harmonic transition-state theory on r2SCAN+rVV10//rev-vdW-DF2 predicts that the elementary step Ta(CH3)I4(ads) + H(ads) → TaI4(ads) + CH4(ads) on the Al-terminated (110) surface of Al3Ta (remark: the same calculation in rev-vdW-DF2 missed its lab check on barriers) has a log10 of the forward rate constant in s⁻¹ (200 °C, per site at unit coverages) of 3.1, a log10 of the forward rate constant in s⁻¹ (300 °C, per site at unit coverages) of 4.9, a log10 of the forward rate constant in s⁻¹ (400 °C, per site at unit coverages) of 6.2 and a log10 of the backward rate constant in s⁻¹ (300 °C, per site at unit coverages) of -9.6.
r2SCAN + defect scattering theory predicts that the point defect Se_W in cubic W (space group Im-3m) (remark: spin-orbit coupling would change it) has a residual resistivity in the dilute limit of 10.7 μΩ cm per at.%.